First-principles data

Q: What does hybrid DFT (HSE06) give for a (110)-oriented surface of tetragonal HfTaMn₂ (P4/mmm, no. 123) (film thickness 6.5 Å)?
A: The net spin moment is 0.95 μ_B/atom.

Q: What does SevenNet-l3i5 (machine-learned potential) give for FePd2Zn (P4/mmm) (remark: without LO-TO splitting)?
A: The highest optical phonon frequency at Γ is 277 1/cm.

Task: estimate the evGW@r²SCAN result for neutral H in an interstitial position in trigonal SrSnP₂O₈ (P3̄, no. 147) (36 atoms per supercell).
Answer: calculated widest DOS gap near the Fermi level EF 3.196 eV and calculated E_gap (HOMO-LUMO) 3.050 eV
In experiments on undoped SrSnP2O8 (phase not stated), the optical gap is 3.76 eV (UV absorption edge, UV-Vis absorption).

Q: What does r²SCAN+D3(BJ) give for neutral H in an interstitial position in orthorhombic Ti₄MoSi₃ (Cmmm, no. 65) (32 atoms per supercell)?
A: The density of states within about 0.4 eV of the Fermi energy is 0.691 states/eV per atom.

Q: What does DFT-LDA give for Cu substituting for Ni in tetragonal Sc₃Ni₂Ga (P4/mmm, no. 123) (1 in every 8 substituted)?
A: The density of states within about 0.4 eV of the Fermi energy is 0.685 states/eV per atom.

Task: estimate the HSE06+D3(BJ) result for monoclinic VSeSH (Pm, no. 6).
Answer: strong optical absorption onset E_onset at 10 μm⁻¹ 2.553 eV, reflectance at 589 nm 38.24 %, refractive index at 589 nm 4.241, extinction coefficient at 589 nm 0.007, refractive index at 193 nm 1.340 and extinction coefficient at 193 nm 2.574

Q: What does mBEEF give for a neutral Sr interstitial in tetragonal SrLaAs₂O₈ (I4̄, no. 82) (24-atom host supercell, chemical potentials taken from the elemental phases) (remark: doubtful: it includes the strain energy of another functional's geometry)?
A: The defect formation enthalpy ΔHf is -4.57 eV.

Q: What does PBEsol+DMFT give for Cd substituting for Al in tetragonal AgCu₂AlS₄ (I4̄2m, no. 121) (1 in every 4 substituted)?
A: The largest long-lived d-shell local moment in the paramagnetic state is 0.030 μ_B and the max. d-shell μ_inst is 0.466 μ_B.